Computed values

Formula	Case	Functional	Remark	Formation energy (charge 0) [eV]	Formation energy (charge -2) [eV]
interstitial O in amorphous In-Zn oxide (In:Zn = 1:1)	at a site where it rests at charge 0 as a peroxide ion, with O bonded to Zn at 1.97 Å, In at 2.33 Å, In at 2.40 Å, and O bonded to In at 2.17 Å, Zn at 2.35 Å, In at 2.38 Å, Fermi level at the conduction band minimum, against ½O2	DD-PBE0	a learned potential made the glass; not checked against measurements, and a related check on crystals missed; one site in one model	0.83	-0.67